Formula, Symmetry, Method, E_f [eV/atom]
orthorhombic CsNaY3(O2)F9, Amm2, r2SCAN+rVV10, -3.75
MgTe2, Pbca, HSEsol, -0.70
tetragonal LiZn2Ga5P8H4, I-4m2, r2SCANh, -0.38
Ca2La2Ag2Se3S3, Pmn21, r2SCAN, -1.82
orthorhombic Li3Mg2Cu3Ge2Si, Imm2, r2SCAN+rVV10, -0.23
monoclinic BaSrMg4BiAs3, C2/m, r2SCAN, -1.03
orthorhombic SiPS, Pnma, r2SCAN, -0.39
CuBe6, R-3, r2SCAN, 0.00